{"compound": "Y2CaTe4(10-1) surface", "space_group": "P2/m", "method": "r²SCAN+rVV10", "specific surface energy [J/m^2]": 0.53}
{"compound": "Au3Sr7", "space_group": "P63mc", "method": "r2SCAN meta-GGA", "average vacancy-set energy [eV]": 0.84}
{"compound": "NbZrGe(101) surface", "space_group": "Pnma", "method": "r2SCAN meta-GGA", "specific surface energy [J/m^2]": 2.09}
{"compound": "Zn8Ge8BiSb15", "space_group": "C2", "method": "HSEsol", "mean atomic volume [Å³ per atom]": 27.9}